## Si(100)-(2×1), with one Cl on each dimer atom, reaction SiCl4 → SiCl3* + Cl* (opening one of the surface's Si-Si bonds), 1.18 nm² cell
r2SCAN+rVV10 results
Si-Si separation at the saddle point (bond formed in the reaction): 2.92 Å
d_TS(Cl–Si) of the bond formed in the reaction: 2.42 Å
d_TS(Si–Cl) of the bond cleaved in the reaction: 2.17 Å
interatomic Si–Si distance at the TS for a bond that breaks: 3.39 Å
minimum possible magnitude of the transition state's imaginary frequency: 178 cm^-1
ΔZPE‡ relative to the separated reactants: -0.02 eV